Simulation summary

* Sb on Ru's site in amorphous Ru46W28N26, mean over sites: PBEsol on r2SCAN geometries (remark: not checked against measurements; a learned potential made the glass; only 1 site gave a value; sites were chosen for an easy hop of the host's atom) solute–vacancy binding energy for an adjacent Ru vacancy (positive = attraction) 0.62 eV
* Al_Si at the coincidence interface of tetragonal MoSi<sub>2</sub>(110) with elemental Ru(0001), areal solute density 1/1.24 nm⁻², commensurate 7:19 surface cells, θ = 4.2°, ε(Ru) = 1.6%, 1.3%: GGA-PBEsol (remark: not checked against measurements; an idealized interface, with no sites tried inside the Ru) solute binding energy at the most stable site relative to a substitutional site in bulk MoSi<sub>2</sub>, negative if bound -0.12 eV
* amorphous InGaZnO<sub>4</sub> (a-InGaZnO<sub>4</sub>), Ga atom (bonded to 5 O; 3.59 Å from the defect) at an O vacancy holding one H (charge -1; as H on metal; the missing O was bonded to 2 In and 1 Zn; nearest metals In at 1.8 Å, In at 1.9 Å, Zn at 2.2 Å, Ga at 2.8 Å and Ga at 3.0 Å): HSE06 on r2SCAN geometries (remark: such values missed their lab check; a learned potential made the glass; the structure isn't a minimum in HSE06; it may ionize in a larger cell; metals trap two of the electrons, and in HSE06 such forms are almost never as stable as charge +1; the sign means little, as η is near 1) nuclear quadrupole coupling constant C_Q of ⁷¹Ga 18.0 MHz
* Si, In–Ni defect pair (In<sub>Si</sub>–Ni<sub>i</sub>), charge 0, spin 1/2, about Cs symmetry, nucleus: In with 4 Si at 2.48 to 2.68 Å and 1 Ni at 2.53 Å, part of the defect, 2.53 Å from the atom with the most spin: PBEsol on HSE06 geometries (remark: the isotropic part lacks core polarization) ¹¹⁵In isotropic hyperfine constant -1.75 MHz, ¹¹⁵In dipolar hyperfine coupling T (A∥ = A<sub>iso</sub> + 2T) 48.9 MHz
* α-quartz SiO<sub>2</sub>, Hg incorporated on the Si sublattice (Hg<sub>Si</sub>), charge +1, spin 3/2, about C1 symmetry, nucleus: O with 1 Si at 1.69 Å and 1 Hg at 1.98 Å, 2.99 Å from the atom with the most spin: PBEsol on HSE06 geometries (remark: a lower, rearranged state exists; the ground state is unsure) ¹⁷O Fermi contact term -3.79 MHz, ¹⁷O anisotropic HFCC A<sub>aniso</sub> (A∥ = A<sub>iso</sub> + 2A_aniso) -19.6 MHz, C<sub>Q</sub>(¹⁷O) -0.45 MHz, ∫(ρ↑ − ρ↓) dV over the atom's Voronoi cell 0.423 electrons
* β-Ga<sub>2</sub>O<sub>3</sub>, Ti incorporated on the Ga sublattice (Ti<sub>Ga</sub>), charge 0, spin 1/2, on the Ga site with 6 O at a mean 2.00 Å, about Cs symmetry, nucleus: Ga with 4 O at 1.83 to 1.87 Å, 3.32 Å from the atom with the most spin: HSE06 hybrid DFT (remark: the isotropic part lacks core polarization) smallest-magnitude principal value of the ⁶⁹Ga hyperfine tensor 3.65 MHz, ⁶⁹Ga A-tensor eigenvalue of intermediate magnitude 3.78 MHz, ⁶⁹Ga principal hyperfine coupling constant (largest in magnitude) 5.46 MHz
* SiMe3(NMe2) adsorbed on bare amorphous Al2O3, adsorbed without dissociation, 0.90/nm²: r2SCAN+rVV10 (remark: one small patch, and a learned potential made the glass; at best metastable, as a reacted form is lower in r2SCAN+rVV10) adsorption-induced deformation energy of the surface 0.44 eV, adsorbate deformation energy 0.25 eV, interaction energy between the deformed adsorbate and the deformed surface -2.64 eV, adsorption energy contribution from nonlocal vdW correlation -0.39 eV
* O interstitial in amorphous In-Ga-Zn-O (In:Ga:Zn = 1:3:6), site whose q = 0 relaxed structure is a peroxide, Zn–O distances 1.96 and 1.98 Å to one O and 2.01 and 2.07 Å to its partner, n-type limit with E<sub>F</sub> at the CBM, ½O<sub>2</sub> reservoir: r2SCAN meta-GGA (remark: a learned potential made the glass; not checked against measurements, and a related check on crystals missed; a single hole may be bound too weakly; one site in one model) charged-state formation energy (q = -1) -0.40 eV
* (001) surface of monoclinic HfO<sub>2</sub>, hydroxylated with 7.6 bridging OH per nm², reaction O-H* + O-ZnEt* → (O)2Zn* + C2H6 (later ligand exchange; following O-H* + ZnEt2 → O-ZnEt* + C2H6; the grafted Zn is bonded to two O and one OH of the surface), simulation cell of area 1.06 nm²: HSE06-D3(BJ)//r2SCAN+rVV10 calculated thin-slab band gap including surface states before the reaction 4.49 eV, highest occupied level of the slab relative to the vacuum level before the reaction -6.50 eV, pre-reaction slab LUMO (vs. vacuum) -2.00 eV, calculated E<sub>LUMO</sub> − E<sub>HOMO</sub> of the thin slab in the TS configuration (surface states counted) 4.85 eV, calculated HOMO–LUMO gap of the thin slab after reaction (including surface states, any gaseous by-product removed) 4.66 eV, vacuum-aligned highest occupied eigenvalue of the slab in the final state without any gas-phase product -7.34 eV
* surface reaction Ni(CH<sub>3</sub>N(CH<sub>2</sub>)CH<sub>2</sub>CH<sub>2</sub>N(CH<sub>3</sub>)CH<sub>3</sub>)Cl<sub>2</sub>(ads) → NiCl<sub>2</sub>(ads) + CH<sub>3</sub>N(CH<sub>2</sub>)CH<sub>2</sub>CH<sub>2</sub>N(CH<sub>3</sub>)CH<sub>3</sub>(ads) on Al-terminated NiAl(100): optB88-vdW//rev-vdW-DF2 (remark: this method puts whole depositions too far uphill) reaction energy at infinite separation of the adsorbed species 0.20 eV
* zinc-blende ZnSe (F-43m), Pb on Zn's site: r2SCAN with HSE06 band edges zero-phonon line energy E<sub>ZPL</sub> for capture of an electron by the defect with charge +1 1.46 eV, reorganization energy for electron capture by the q = +1 defect 0.28 eV, avg. phonon energy (e⁻ capture at q = +1) 23 meV, lower limit of the Huang-Rhys parameter for electron capture at q = +1 12.1, configuration-coordinate crossing-point barrier for electron capture by the +1 charge state 1.25 eV, emission FWHM at 300 K for electron capture in charge state +1 0.29 eV
* (0001)-oriented beta-Si<sub>3</sub>N<sub>4</sub> with surface concentrations of 6.0 NH<sub>2</sub>/nm2 and 6.0 NH/nm2, reaction N-H* + SiMe2(OMe)2 → N-SiMe2(OMe)* + MeOH (first ligand exchange), simulation cell of area 1.50 nm²: r2SCAN+rVV10 vacuum-aligned highest occupied eigenvalue of the slab in the final state without any gas-phase product -4.24 eV, slab LUMO energy relative to vacuum after the reaction step (any gaseous product removed) -0.55 eV, outward dipole of the supercell after the reaction and removal of any gaseous by-product, minus that of the pre-reaction surface 0.01 e Å